DFT results

With HSE06 hybrid DFT, we obtain for monoclinic cobalt phosphosulfide [P2_1/c] a computed smallest direct band-gap energy E_g,dir of 0.94 eV. Calculations on 21R-silicon carbide [R3m] with DFT (PBE) yield a computed smallest direct band-gap energy E_g,dir of 3.57 eV. As measured, SiC (3C, F-43m) has a smallest direct gap of 6.0 eV (298 K). With DFT (PBE), we obtain for HfH3(BH4) [Pccm] a computed smallest direct band-gap energy E_g,dir of 1.35 eV. Calculations on cubic SrBa2SeO6 [Fm-3m] with HSE06 hybrid DFT yield a computed smallest direct band-gap energy E_g,dir of 4.77 eV, a ρ_calc of 6.12 g cm⁻³ and a decomposition energy ΔE_d (compound minus competing phases) of -17 meV atom⁻¹.